First-principles data

Task: estimate the HSE06 result for La substituting for Hf complexed with Y substituting for Hf in monoclinic hafnium oxide (charge -1, spin 1/2, about C1 symmetry, nucleus: O with 1 O at 2.13 Å, 3 Hf at 2.20 to 2.21 Å and 1 Y at 2.46 Å, 2.13 Å from the atom with the most spin) (remark: this charge is never the stable one).
Answer: atomic p spin population ρp (PAW sphere) 0.331 electrons

Task: estimate the HSE06 result for C substituting for Al complexed with Si substituting for Al in α-alumina (charge +1, spin 1/2, about C3 symmetry, nucleus: O with 1 C at 1.39 Å and 3 Al at 1.97 to 2.17 Å, 1.39 Å from the atom with the most spin, mean of 3 alike).
Answer: atomic p spin population ρp (PAW sphere) 0.041 electrons

Q: What does HSE06 give for Hf substituting for Al complexed with Si substituting for Al in aluminum nitride (charge -1, spin 1/2, about Cs symmetry, nucleus: N with 1 Si at 1.87 Å and 3 Al at 1.90 to 1.92 Å, 3.95 Å from the atom with the most spin, mean of 2 alike)?
A: The atomic p spin population ρp (PAW sphere) is 0.012 electrons.